r2SCAN gives Na substituting for Hf in Hf4ZrN4 in I4/m (1 in 16) a substitutional energy of 2.12 eV.
PBEsol gives a carbon substitutional on nitrogen in Zr₂N₂S in P-3m1, trigonal (1 in 12) a substitutional energy of 4.07 eV.
r2SCAN+SOC predicts that a platinum substitutional on zinc in chalcopyrite zinc tin arsenide (1 in 8) (remark: doubtful: it includes the strain energy of another functional's geometry) has a substitutional energy of 1.05 eV.
r2SCAN gives a sulfur substitutional on carbon (next to 2 W) in yttrium tungsten carbide YWC₂ in Pnma, orthorhombic (1 in 16) a substitutional energy of -0.99 eV.
PET-MAD-S 1.6 (machine-learned potential) predicts that a gallium substitutional on silicon (9-fold site) in palladium nickel silicide PdNi₂Si₄ in R-3m, rhombohedral (1 in 16) has a substitutional energy of -0.17 eV.
HSE06 gives a copper substitutional on titanium (12-fold site) in titanium telluride Ti₅Te₄ in I4/m, tetragonal (1 in 15) a substitutional energy of 0.94 eV.
optB88-vdW predicts that a tin substitutional on copper in Pt₇Cu intermetallic in Fm-3m, cubic (1 in 4) (remark: doubtful: it includes the strain energy of another functional's geometry) has a substitutional energy of -0.92 eV.
HSE06 gives a lanthanum substitutional on titanium in L12 TiIr₃ in Pm-3m, cubic (1 in 8) (remark: doubtful: it includes the strain energy of another functional's geometry) a substitutional energy of 3.50 eV.
SevenNet-0+D3(BJ) (machine-learned potential) predicts that an arsenic substitutional on germanium (6-fold site) in monoclinic CaGe₂O₅ (1 in 8) has a substitutional energy of 2.25 eV.
PBEsol gives an aluminum substitutional on silicon (6-fold site) in strontium gold silicide SrAu₃Si₂ in P-1, triclinic (1 in 8) a substitutional energy of -0.47 eV.
r2SCAN+rVV10 gives Sn substituting for Mn (next to 3 F and 3 S) in LiMn3S4F2 in P-3m1 (1 in 9) a substitutional energy of 1.46 eV.
MACE-MPA-0 (machine-learned potential) gives a chlorine substitutional on selenium (site 1 of 2) in yttrium zinc selenide Y₄ZnSe₃ in I4/mmm, tetragonal (1 in 12) a substitutional energy of 0.77 eV.